Q: What does r2SCAN meta-GGA give for the (10-10) facet of Pd2Al3 (P-3m1) (D513 structure, 18.2 Å slab, cut between atomic planes 1.22 Å apart, with Al outermost on one side and Pd and Al on the other, reconstructed in a cell of 5.16 × 8.43 Å, on the side cut with Al outermost, for the Pd atom 1.34 Å below the outermost atom)?
A: The Bader charge is -2.26 e and the shortest palladium-aluminum distance is 2.53 Å.

Task: estimate the r2SCAN+rVV10 result for the etch step (*O)2SiCl2 + HCl(g) + H2O(g) → (*O)SiCl3 + *OH + H2O(g) (HCl breaking the Si-O back bond, with H2O as the proton's relay; once the site has reacted with 1 HCl) on amorphous SiO2 with 4.1 OH per nm² (at the Si that starts bonded to O at 1.60, O at 1.61, Cl at 2.02 and Cl at 2.04 Å, whose 1.61 Å bond breaks, 1.45 nm² cell) (remark: a proton is already shared or passed in the adsorbed state; one patch of a glass that a learned potential made; one site of one small amorphous model; the surface is metastable, as it has a lower form).
Answer: zero-point vibrational energy (ZPVE) correction to the barrier height from the adsorbed state 0.07 eV and change in zero-point energy on co-adsorption of the two molecules before they react 0.14 eV

Task: estimate the BEEF-vdW on rescaled rev-vdW-DF2 geometries result for O in-diffusion at Si-terminated NbSi2(10-12) (10 O adatoms per cell (9.8 per nm²), the least tightly bound one going from its lowest-energy adsorbed state to its lowest-energy absorbed state up to 2.15 Å deep, the rest staying on the surface) (remark: not checked against measurements; the layer reconstructs the surface, and other reconstructions may be lower; metastable, as a structure with one of the layer's atoms under the surface lies lower; the saddle leads to a state with another adatom moved).
Answer: overall activation barrier E_a (not ZPE-corrected) 2.13 eV

Q: What does HSE06 ΔSCF on r2SCAN geometries give for Al on C's site next to Sn on C's site in C (Fd-3m) (charge +1, atom: Sn with 6 C at 1.95 to 2.37 Å and 1 Al at 2.30 Å, part of the defect) (remark: such values missed their lab check, which had only other elements; one k-point can split like atoms by about 0.3 eV)?
A: The Sn 3d core-level binding energy shift relative to substitutional Sn on the C site in charge state 0 is 1.20 eV.

Q: What does DFT (PBEsol) give for a single Nb adatom at an A step (with a square microfacet) of Al(111) (remark: the same calculation in r2SCAN+rVV10 missed its lab check on metal adatoms; the adatom is metastable, as it's lower once it enters or rearranges the surface; functionals disagree on its spin)?
A: The ΔE_ads at the bottom of the step, from the free atom (negative for exothermic adsorption) is -6.020 eV.

Task: estimate the r2SCAN meta-GGA result for a Ga atom (bonded to 5 O; 2.40 Å from the defect) at interstitial H (charge +1; as a hydroxyl; nearest metals Ga at 2.4 Å, In at 2.6 Å, In at 2.7 Å, In at 2.9 Å and In at 3.1 Å) in amorphous ternary oxide containing indium and gallium in a mole ratio of 3 to 1 (remark: such values missed their lab check; a learned potential made the glass).
Answer: ⁷¹Ga quadrupole coupling C_Q (eQV_zz/h) 14.6 MHz and quadrupole asymmetry parameter η 0.41

Task: estimate the r2SCAN+rVV10//rev-vdW-DF2 result for the decomposition of Al(CH3)3* to Al(CH3)2* + CH3* on Cl-covered Al/Ir-terminated IrAl(110) at 7.8 Cl/nm² (A = 1.02 nm²) (remark: the same calculation in rev-vdW-DF2 missed its lab check on clean surfaces' barriers; the layer rearranges into a higher form than its reference, and a lower one may exist; any barrier to entering the layer is left out; only an estimate, as no saddle converged).
Answer: transition-state energy referenced to the vapour-phase reactant -0.70 eV

Task: estimate the PBEsol on rescaled r2SCAN geometries result for cleavage on the (111) plane of SrTiO3 (Pm-3m) (cubic perovskite structure, with a stepped cut in a cell of 5.52 × 9.57 Å) (remark: not checked against measurements; in r2SCAN the structure is unstable, or nearly so, even before it's strained; may depend on the slab's thickness).
Answer: Griffith work of fracture after relaxation (both fracture surfaces together, lowest-energy structure identified by r2SCAN) 2.62 J m-2

Q: What does r2SCAN ΔSCF give for a Ga atom (with a share of the trapped electrons; neighbours O at 1.86, 1.93 and 1.93 Å; nearest metal Ga at 2.55 Å; 1.32 Å from the defect) at an O vacancy (charge 0; the missing O was bonded to 2 Ga and 1 Zn; nearest metals Ga at 1.3 Å, Ga at 1.5 Å, Zn at 3.1 Å, Ga at 3.9 Å and In at 3.9 Å) in a-InGaZnO4 at a low density of 5.24 g/cm³ (remark: not checked against measurements; a learned potential made the glass)?
A: The Ga 2p core-level shift (CLS) from the mean Ga binding energy in the pristine film is -0.41 eV.

Q: What does r2SCAN molecular dynamics give for one impact of a neutral 25 eV Ar atom on hydroxylated m-HfO2 (-111) bearing 2.3 on-top and 2.3 bridge-bonded OH/nm², after replacement of OH by Cl at 3.1/nm² (perpendicular impact on a slab at 0 K, lateral offsets of 0.33 Å from Hf lying 1.4 Å below the uppermost host atom and 1.66 Å from O lying 0.9 Å below it, depth negative above that atom) (remark: one trajectory, not a mean)?
A: The projectile depth after 1.2 fs is -3.02 Å, the projectile depth after 7.1 fs is -2.37 Å, the projectile depth after 13 fs is -1.72 Å, the projectile depth after 18.9 fs is -1.07 Å, the projectile depth after 24.9 fs is -0.46 Å and the projectile depth after 30.1 fs is -0.12 Å.

Q: What does ωB97X-D3(BJ) give for the isolated-molecule (gas-phase) reaction Al(CH3CH(CH3)O)(CH3)(OH) + H2O → Al(CH3CH(CH3)O)(OH)2 + CH4?
A: The length of the newly formed Al–O bond in the first product is 1.69 Å, the first-product Mayer bond order for the newly created Al–O bond is 1.24, the charge on Al in the first product from Hirshfeld population analysis is 0.69 e, the r_H–C (new bond in product 2) is 1.10 Å and the Mayer bond index for the H-C bond formed in the second product is 1.00.

Q: What does RPBE//rev-vdW-DF2 give for SiCl2 on Rh(100) (remark: the same calculation in rev-vdW-DF2 missed its lab check on binding energies; some starts fell apart, so it may be short-lived)?
A: The harmonic free energy of adsorption at 10 Pa and 200 °C is -1.33 eV, the harmonic free energy of adsorption at 10 Pa and 300 °C is -1.07 eV and the harmonic free energy of adsorption at 10 Pa and 400 °C is -0.82 eV.

Q: What does r2SCAN ΔSCF on r2SCAN+rVV10 geometries give for a surface O atom (bonded to H and 3 Cu; 0.2 Å below the adsorbate-free surface's top heavy atom) beside intact adsorbed HCOOH on bare, unpassivated (111) Cu2O (areal coverage of 0.81 per square nanometer) (remark: its lab check passed, but had no case like this; another termination may be more stable; the surface is metastable, as it has a lower form; partly dissociated, with a bond stretched by over 18%; includes a rearrangement of the slab)?
A: The E_B(O 1s) (adsorbate-free surface E_vac = 0, calibrated to one experimental line) is 536.13 eV, the E_B(O 1s) − E_B(substrate O 1s) is 0.39 eV, the initial-state part of BE(O 1s) − BE(substrate O 1s) is -0.08 eV and the final-state relaxation term in BE(O 1s) − BE(substrate O 1s) is 0.47 eV.

Task: estimate the HISS result for the point defect Sb_Cd in CdTe (net magnetization 0 μB (q = +1), 1 μB (q = 0)) (remark: this method missed its lab check).
Answer: (+/0) level relative to the valence band maximum 1.48 eV and (+/0) level's depth below the conduction band minimum 0.37 eV

Q: What does DD-r2SCAN + one-dimensional multiphonon theory with HSE06 coupling give for the point defect N_O in anatase TiO2 (spin-polarized, total moment 1 μB at charge state +2 and 0 μB at charge state +1, not the lowest-energy structure but a metastable one at charge state +1) (remark: one charge is never the lowest (negative U); it has rearranged away from the named sites; a lower electronic state was found; one vibration describes it poorly; other routes probably dominate; depends on where the coupling is taken; such values missed their lab check badly, and real capture can be far faster)?
A: The electron trapping cross-section at room temperature, direct multiphonon mechanism, trap charge +2 before capture is 1.3e-16 cm².

Task: estimate the HSE06 on r2SCAN+rVV10 geometries result for wurtzite GaN co-doped with Zn (4.17% of cation sites) and Sn (4.17% of cation sites) (fully relaxed, one Ga44Zn2Sn2N48 SQS, lowest unconstrained polarization switching pathway found for 48 f.u.).
Answer: calculated band gap (at the transition state) 2.84 eV

Q: What does HSE06 hybrid DFT give for Al-doped monoclinic Hf0.75Zr0.25O2 (P21/c) with Al on 6.25% of cation sites and charge-compensating vacancies on 1.56% of O sites (zero pressure, one Hf23Zr7Al2O63 SQS) (remark: not checked against measurements)?
A: The smallest pseudocubic lattice constant is 5.127 Å, the pseudocubic lattice parameter b_pc, with a_pc ≤ b_pc ≤ c_pc is 5.142 Å and the length of the longest pseudocubic cell edge is 5.304 Å.

Q: What does LAK on r2SCAN geometries give for a Ga atom (bonded to 4 O; 3.93 Å from the defect) at an O vacancy with one H 3.6 Å away (charge -1; as H on metal; the missing O was bonded to 1 Ga and 3 Zn; the metals nearest to the vacant site are Zn at 1.2 Å, Ga at 1.6 Å, Zn at 2.4 Å, Ga at 3.0 Å and Ga at 3.5 Å) in a-In–Ga–Zn–O with cation ratio In:Ga:Zn = 1:3:2 (remark: such values missed their lab check; a learned potential made the glass; metals trap two of the electrons, and in HSE06 such forms are almost never as stable as charge +1)?
A: The ⁷¹Ga quadrupole coupling C_Q (eQV_zz/h) is 14.0 MHz.

Task: estimate the r2SCAN ΔSCF on r2SCAN+rVV10 geometries result for a C atom (bonded to 3 H and C) of intact adsorbed HNEtMe on clean CoSi2(111) with the surface stacking sequence Si/Co/Si (areal coverage of 0.91 per square nanometer) (remark: not checked against measurements; the hole is probably overscreened in this small cell).
Answer: core-level C 1s binding-energy shift (relative to C bonded to 3 H and C in gaseous HNEtMe, after adding the adsorbate-free surface's work function) 0.33 eV and final-state (screening) part of the C 1s shift (relative to C bonded to 3 H and C in gaseous HNEtMe, after adding the adsorbate-free surface's work function) -1.59 eV

Q: What does PBE0-D3(BJ)//ωB97X-D3(BJ) give for the gas-phase dissociative ionization e⁻ + Nb(iPr)F4 → NbF4 + iPr⁺ + 2 e⁻ (remark: not checked against measurements)?
A: The 0 K thermochemical threshold energy is 9.39 eV.

Q: What does r2SCAN+rVV10//rev-vdW-DF2 give for NH-precovered Ir(211) (7.3 NH per nm²) with adsorbed IrF6 (A = 1.09 nm²) (remark: the same calculation in rev-vdW-DF2 missed its lab check on clean surfaces; includes a transfer of charge that depends on the cell, and is probably overstated)?
A: The energy of adsorption (negative = exothermic) is -3.43 eV.

Q: What does RPBE at r2SCAN's lattice give for the (O_i + Ti_In) complex in bixbyite In2O3 (Ia-3) (charge -1, C1 symmetry, local vibrational mode: the 2nd highest of 4, mostly of atoms other than the defect's O) (remark: its lab check passed, but had no case like this)?
A: The harmonic frequency is 698 1/cm.

Task: estimate the r2SCAN molecular dynamics result for the recoil ejection of NH from the surface of AlN(10-10) terminated by one OH per surface Al atom and one H per surface N atom (10.84 eV of recoil energy imparted along the outward normal to the entire NH moiety, attached via 3 N–Al bonds with its N lying 2.25 Å beneath the topmost atom, 0.93 nm² simulation cell, 0 K, single run).
Answer: Δz(NH, t = 4.67 fs) 0.54 Å, Δz(NH, t = 10.19 fs) 1.06 Å, Δz(NH, t = 17.66 fs) 1.56 Å, Δz(NH, t = 28.11 fs) 2.03 Å, Δz(NH, t = 42.34 fs) 2.53 Å and Δz(NH, t = 61.73 fs) 3.01 Å

Task: estimate the r2SCAN+rVV10 result for a ferroelectric orthorhombic (Pca2_1) Hf0.5Zr0.5O2 (001) film sandwiched between short-circuited VO2-terminated SrVO3(001) electrodes (8 cation planes thick, ordered alloy, cubic perovskite SrVO3 strained to fit the film, abrupt single-domain model, polarization counted from cubic fluorite) (remark: this method missed its lab check; the electrode is strained by up to 6.8%; an electrode reconstructed; sensitive to spin; includes any change in the interface's bonding).
Answer: electron barrier change ΔΦ_n upon polarization switching (away from the electrode minus toward it) -0.34 eV and eff. screening length -0.026 Å

Q: What does rev-vdW-DF2 give for the band of the Al-O stretch of OH bonded to two Al (3 modes per cell) at the reacting site after the step O-SiMe3* + Al2Me6 → O-Al2Me5* + SiMe4 (earlier: SiMe3(NMe2) binds at O-H and loses NMe2 as HNMe2) on hydroxylated α-Al2O3(0001) slab bearing 15.3 bridging OH per square nanometer of surface (simulation cell of 1.4 nm²) (remark: not checked against measurements; the product may have lower forms; less sure, as it couples to atoms that were held)?
A: The per-cell infrared absorption intensity for light polarized normal to the surface is 50 km/mol.

Q: What does r2SCAN meta-GGA give for a freestanding 0.33 nm (101) film of Pt2Si (I4/mmm) (slab of 3 atomic layers cleaved to leave Pt 0.82 Å above the underlying Si plane on each face)?
A: The N(E_F) is 0.399 states/(eV atom).

Task: estimate the RPBE on rescaled r2SCAN geometries result for an unsupported Ø 1.05 nm nanowire with [110] axial orientation, made of PtAl2 (Fm-3m) (periodic Al14Pt7 cell of 21 atoms, current parallel to the wire, at 300 K) (remark: not checked against measurements; partly reconstructed from the ideal cut).
Answer: ballistic electrical conductance for a chemical potential shift of -0.2 eV 6.09 G₀, ballistic electrical conductance for a chemical potential shift of -0.1 eV 6.07 G₀, ballistic electrical conductance for a chemical potential shift of +0.1 eV 6.54 G₀ and ballistic electrical conductance for a chemical potential shift of +0.2 eV 5.05 G₀

Q: What does harmonic transition-state theory on RPBE//rev-vdW-DF2 give for the reaction SiH4* → SiH3* + H* on Si-terminated Mo3Si(110) precovered with 17.7 F per nm² (1.35 nm² cell) (remark: the surface itself rearranges; it may split as it lands; the barrier may be too high, as the path starts above the reactants' lowest state; the layer rearranges into a higher form than its reference, and a lower one may exist)?
A: The log10 k_fwd (s⁻¹) at 200 °C is -22.0, the log10 k_fwd (s⁻¹) at 300 °C is -16.5 and the log10 k_fwd (s⁻¹) at 400 °C is -12.6.

Q: What does optB86b-vdW on r2SCAN geometries give for the point defect La_Ti in Ti (P63/mmc) (remark: not checked against measurements)?
A: The heat of solution of La from bulk lanthanum is 1.62 eV.

Task: estimate the r2SCAN-D4//ωB97X-D3(BJ) result for the gas-phase ion-pair formation e⁻ + Cr(CO)4(NH3) → Cr(CO)4⁻ + NH3⁺ + e⁻ (remark: not checked against measurements).
Answer: 0 K thermochemical threshold energy 9.35 eV

Q: What does r2SCAN meta-GGA give for the point defect Os_i in V2N (P-31m)?
A: The Os Bader charge is -1.74 e, the magnetic moment on the Os atom is 0 μB, the relaxation volume ΔV_rel is 19.6 Å3 and the shortest osmium-vanadium distance is 2.17 Å.

Task: estimate the DD-PBE0 on HSE06 geometries result for the (Fe_Ga + Al_Ga) complex in β-Ga2O3 (S = 5/2 center of charge 0 and roughly C1 symmetry, on one Ga site coordinated by 6 O at 2.00 Å on average and another by 6 O at 2.00 Å on average).
Answer: net spin magnetization summed over all Al sites 0.00 electrons, net spin magnetization summed over all Fe sites 4.32 electrons, net spin magnetization summed over all Ga sites 0.03 electrons and net spin magnetization summed over all O sites 0.64 electrons